e + HfOBr₂ → O + HfBr₂+ + 2e (dissociative ionization, gas phase)
functional: B2GP-PLYP-D3(BJ)//ωB97X-D3(BJ)
remark: not checked against measurements
thermochemical threshold energy at 0 K: 14.75 eV

CHCHCO* → CCHCO* + H* on Ru(0001)
functional: optB88-vdW//rev-vdW-DF2
remark: the same calculation in rev-vdW-DF2 missed its lab check
activation barrier from the adsorbed reactant: 0.42 eV

gaseous AlOF2⁻, singlet, anion of: difluorooxoaluminium
functional: ωB97X-D3(BJ)
Al-O distance: 1.629 Å
Al-F distance (center to ligand): 1.699 Å
F-Al-F angle: 103 degrees
F-Al-O angle: 128 degrees

amorphous Al2O3 with 7.2 OH per nm², reaction SiMe2(NMe2)2 → SiMe2(NMe2)* + NMe2* (SiMe2(NMe2)2 = bis(dimethylamino)dimethylsilane), 1.11 nm² cell
functional: ωB97M-V//r2SCAN+rVV10
remark: not checked against measurements; a product has no bond to the surface, and might desorb; one patch of a glass that a learned potential made; other bonds change too; the slab has a lower form
reaction energy (from the separated reactants to the adsorbed products, with the surface annealed): -1.42 eV